CuRhSr₂O₆, (100)-oriented slab, approximately 10 Å thick, with S on the outermost O sites
functional: PBEsol
work function Φ: 5.6 eV

SnCd₂MgO₄ (space group #38), neutral Mg self-interstitial (Mgᵢ), 32-atom supercell
functional: HSE06+D3(BJ)
computed E_gap (HOMO-LUMO): 0.000 eV
net spin magnetization integrated over the cell: 0.000 Bohr magnetons
maximum local spin moment: 0.000 Bohr magnetons

CaHgSn (space group P63mc), (10-10) surface, 16.6 Å film
functional: r2SCAN
density of states within about 0.2 eV of the Fermi energy: 0.311 states/eV per atom

Pd₂PtGe₄ (space group #166), Ni dopant on a Pt site (Ni_Pt), substituted fraction x = 1/4
functional: HSE06
density of states within about 0.4 eV of the Fermi energy: 0.308 states/eV per atom

HfSe₃ (hafnium triselenide) (space group #11), Co dopant on a Se site (Co_Se) (site 1 of 3), substituted fraction x = 1/24
functional: PET-OMat-S (machine-learned potential)
remark: doubtful: it includes the strain energy of another functional's geometry
substitution energy: 1.5 eV

GaCoFe₄ (space group #123), Zn dopant on a Ga site (Zn_Ga), substituted fraction x = 1/4
functional: r2SCAN
density of states within about 0.4 eV of the Fermi energy: 0.600 states/eV per atom
spin polarization P close to the Fermi level: -50.50 %
maximum local spin moment: 2.912 Bohr magnetons

Rh₂CaGe₂ (space group #139), neutral Ge self-interstitial (Geᵢ), 25-atom supercell
functional: HSE06
density of states within about 0.4 eV of the Fermi energy: 0.319 states/eV per atom

GaCo₂Hf (space group #123)
functional: r2SCAN
remark: doubtful: the average over energy may be far from the value at the Fermi level itself, and can even change the other way
density of states within about 0.4 eV of the Fermi energy: 0.647 states/eV per atom